First-principles data

| formula | space group | system | functional | remark | result | measured |
|---|---|---|---|---|---|---|
| Pd5Ag3 | Fmmm | (110) surface, 11.4 Å film | DFT (r2SCAN) | - | density of states within about 0.2 eV of the Fermi level 0.721 states/eV per atom | - |
| LaYNi7 | R3m | - | DFT (r2SCAN) | - | formation energy -0.29 eV per atom | - |
| Mg2ZrIr3 | Cmmm | (010) slab, 20.1 Å thin film | DFT (r2SCAN) | - | surface energy 2.30 J/m² | - |
| permingeatite (Cu3SbSe4) | - | substitutional Mo impurity at the Sb site, 1 out of 4 | DFT (r2SCAN) | - | substitution energy -0.17 eV | - |
| Sn2S3Te | Pm | substitutional Bi impurity at the Sn site (site 2 of 4), 1 out of 8 | rVV10 | - | density of states within about 0.4 eV of the Fermi level 0.308 states/eV per atom | - |
| La4InTe3 | I4/mmm | (100) slab, 12.8 Å thin film | hybrid DFT (HSE06) | - | theoretical band gap 0.00 eV | - |
| Sr2PdZn | R3m | (11-20) slab, 8.8 Å thin film | hybrid DFT (HSE06) | - | work function 2.82 eV | - |
| Pd3Ni3Ge2Si | P-62m | (10-10) slab, 16.1 Å thin film | DFT (r2SCAN) | - | work function 4.66 eV | - |
| IrP2 | P21/c | - | CAM-B3LYP | - | theoretical band gap 3.86 eV | optical gap 1.0 eV (arsenopyrite, powder, 295 K, approximate, diffuse reflectance) |
| Cu3AsS4 | I-42m | Au substituting for As, 1 in 4 | PET-OMat-S (machine-learned potential) | - | substitution energy 1.11 eV | - |
| Pt2BiSb | P-6m2 | - | DFT (r2SCAN) | - | density of states within about 0.4 eV of the Fermi level 0.478 states/eV per atom | - |
| Ca5Mg | P4/mmm | - | MEAM (force field) | - | bulk modulus 21 GPa | - |
| HfZrIn2N4 | Imma | - | DFT (r2SCAN) | - | volume 12.3 Å³ per atom | - |
| AuAlS2 | C2/c | (001) slab, 8.8 Å thin film | DFT (r2SCAN) | - | surface energy 0.37 J/m² | - |
| HgZn3Se4 | P3m1 | (11-20) slab, 4.1 Å thin film | hybrid DFT (HSE06) | - | electron affinity 3.31 eV | - |
| Cd2Cu3Si | P63/mmc | - | TM | doubtful: it includes the strain energy of another functional's geometry | formation energy -0.07 eV per atom | - |